DFT results

O_i defect in amorphous In-Ga-Zn oxide, cation ratio In:Ga:Zn = 2:1:1, mean across sites, E_F at CBM, reservoir ½O₂; DFT-HSE06 (remark: a learned potential made the glass; not checked against measurements, and a related check on crystals missed); formation energy (charge 0): 0.91 eV; formation energy (charge -2): -0.82 eV
gaseous SiMe3(CH2tBu), name: trimethyl(neopentyl)silane; ωB97M-V//ωB97X-D3(BJ) (remark: not checked against measurements); vertical ionization energy: 9.71 eV; adiabatic ionization energy: 8.70 eV